{"formula": "Mo2VRh", "sg": "P4/mmm", "case": "on the lattice of Ta2VRh", "xc": "r2SCAN", "mean distance to the nearest neighbour [Å]": 2.699, "mean distance from the Mo site to its 14 nearest neighbours [Å]": 2.911}